DFT results

[LDA] MnGe2Cl6 (space group C2/m), neutral H_i center, 27-atom cell: total magnetization of the cell = 14 Bohr magnetons, maximum site-projected spin moment = 4.528 Bohr magnetons
[r²SCAN+D3(BJ)-ATM] ordered Mg0.4Cd0.2Zn0.4O (space group C2), neutral v_Zn center, 30-atom cell: total magnetization of the cell = 2 Bohr magnetons, maximum site-projected spin moment = 0.385 Bohr magnetons
[WC] wurtzite-stannite Cu2CdSiSe4, Bi_Cd center, 1 in 4: total magnetization of the cell = 0.933 Bohr magnetons, maximum site-projected spin moment = 0.214 Bohr magnetons
[PBEsol] Ca2MnSnSe4 (space group P2/m), neutral Sn_Se center (next to 3 Ca, 1 Mn and 2 Sn), 32-atom cell: total magnetization of the cell = 18 Bohr magnetons, maximum site-projected spin moment = 4.428 Bohr magnetons
[r²SCAN+D3(BJ)-ATM] NaAlP2S6 (space group Fdd2), neutral v_Al center, 40-atom cell: total magnetization of the cell = 1 Bohr magnetons, maximum site-projected spin moment = 0.169 Bohr magnetons
[r2SCAN] Li2O (space group Fm-3m), As substituting for O, 1 in 16: total magnetization of the cell = 1 Bohr magnetons, maximum site-projected spin moment = 0.352 Bohr magnetons
[PBEsol+SOC] rock salt cadmium sulfide (space group Fm-3m), Gd_Cd center, 1 in 16 (remark: doubtful): total magnetization of the cell = 6.686 Bohr magnetons, maximum site-projected spin moment = 6.688 Bohr magnetons, largest magnitude of the atomic orbital moment μ_L = 0.084 Bohr magnetons
[optPBE-vdW] Hf2Ir2CoNiAl2 (space group P-4m2), Au_Ir center (site 1 of 2), 1 in 8 (remark: doubtful): total magnetization of the cell = 4.055 Bohr magnetons